According to GGA-PBE, Co2PdNi4 in R-3m (+1.2% biaxial strain in the (0001) plane) has a perpendicular strain ε⊥ along the (0001) normal of -0.752 %.
According to GGA-PBE, ordered CdSe0.75Te0.25 in P3m1 (+1.2% (0001) biaxial strain) has a perpendicular strain ε⊥ along the (0001) normal of -0.979 %.
At the GGA-PBEsol level, C2 W1 Zr1 in P-6m2 (+1% (0001) biaxial strain) shows a perpendicular strain ε⊥ along the (0001) normal of -0.354 %.
At the GGA-PBEsol level, Br1 P1 Sb1 Tl1 in R3m (+1.6% (0001) biaxial strain) shows a perpendicular strain ε⊥ along the (0001) normal of -2.116 %.
At the GGA-PBE level, ordered Sn0.4Ge0.6 in R-3m (-1.6% (0001) biaxial strain) shows a perpendicular strain ε⊥ along the (0001) normal of 0.742 %.
At the GGA-PBE level, 21R-carborundum in R3m (+0.8% (0001) biaxial strain) shows a perpendicular strain ε⊥ along the (0001) normal of -0.150 %.
According to GGA-PBEsol, Au4 Bi1 In1 in R3 (-1.5% (0001) biaxial strain) has a perpendicular strain ε⊥ along the (0001) normal of 1.843 %.
According to GGA-PBE, AlPO4 in P63mc (-2.4% biaxial strain in the (0001) plane) has a perpendicular strain ε⊥ along the (0001) normal of 2.061 %.
At the GGA-PBE level, Ga1 In2 P3 in P3m1 (+1% (0001) biaxial strain) shows a perpendicular strain ε⊥ along the (0001) normal of -0.536 %.
According to GGA-PBEsol, N2 Ta1 Ti1 in P-6 (-1.5% (0001) biaxial strain) has a perpendicular strain ε⊥ along the (0001) normal of 0.656 %.
According to GGA-PBEsol, Cr2 Mn4 V1 W1 in R-3m (+0.75% (0001) biaxial strain) has a perpendicular strain ε⊥ along the (0001) normal of -0.761 %.
At the GGA-PBEsol level, FeCo4Ni in P3m1 (+0.5% biaxial strain in the (0001) plane) shows a perpendicular strain ε⊥ along the (0001) normal of -0.254 %.